PET-MAD (a learned potential) run on Σ13(510) grain boundary in tungsten with boron occupying interstitial position 1 and carbon occupying interstitial position 2 finished: segregation energy per defect = -3.18 eV, boundary energy = -1.75 J/m², excess volume = 0.538 Å
DFT (r2SCAN) run on Σ27(115) boundary of Co co-doped with H (interstitial sites 1 and 3) and P (small-volume substitutional site) finished: segregation energy per defect = -0.294 eV, boundary energy = 0.179 J/m², excess volume = 0.757 Å
PET-MAD (a learned potential) run on oxygen on +1.5%-strained Tc_ML/Co/Ru(0001) finished: O adsorption energy at 1/4 ML = -4.63 eV, O adsorption energy from 1/4 to 1/2 ML = -4.34 eV, O adsorption energy from 1/2 to 1 ML = -4.02 eV, upright O vibration at 1/4 ML = 505 cm⁻¹
a tunnelling model on HSE06 with spin–orbit coupling run on wide sample 3 of the a-Ti0.50(Si,Ge)0.50/Si0.5Ge0.5 interface with the Ge atom at film site 17 replaced by Al (coordination shell of 5 Ti, 1 Ge and 3 Si) finished: log10 of the contact resistivity in Ω cm² = -8.81